Calculated properties

[rev-vdW-DF2//r²SCAN+rVV10] model of the native oxide film on cobalt, wurtzite CoO(0001) with bridging OH at a surface density of 5.7 nm⁻², tetrakis(dimethylamido)hafnium adsorbed on a full inhibitor layer of 3-hexyne (bound by hexyne + H* → C6H11*; 2.8 per nm²), less one molecule per cell,, cell footprint 1.40 nm² (remark: not checked against measurements; it binds more strongly between the inhibitors; this method nearly closes the oxide's gap): E_ads of the molecule (negative = bound) = -0.79 eV